Computed values

[EV93] orthorhombic Sr4Ag(010) surface (space group Fdd2), film 3.8 angstroms in thickness: average DOS within approximately ±0.2 eV of the Fermi level = 1.617 states/eV per atom